Computed values

## N adatom on the Rh(111) surface with an initial N areal density of 6.0 nm⁻², 1.01 nm² cell
rev-vdW-DF2 results
remark: the layer rearranges into a lower form than its reference
minimum bond length from adsorbed-species nitrogen to surface rhodium: 1.85 angstrom